Calculated properties

WC predicts that a neutral Au-on-Si antisite in Au₅SiSb [#123] (28-site supercell, all Δμ = 0 relative to the elemental phases) (remark: doubtful: it includes the strain energy of another functional's geometry) has a defect formation energy of 1.0 eV. GGA-PBEsol gives a neutral Nb monovacancy (8-fold site) in Nb₅Ge₃ [#193] (32-atom simulation cell) a density of states within about 0.4 eV of the Fermi level of 0.697 states/eV per atom. r²SCAN+SOC predicts that Ca on the Sr site (3-fold site) in Sr₅Pd₂In [#69] (1/20 substitution) (remark: doubtful: it includes the strain energy of another functional's geometry) has a substitution energy of 0.0 eV. rVV10 predicts that a neutral Ga monovacancy (next to 1 Ga and 3 Se) in Ga₂SeS [#166] (32-site supercell, all Δμ = 0 relative to the elemental phases) has a defect formation energy of 2.4 eV.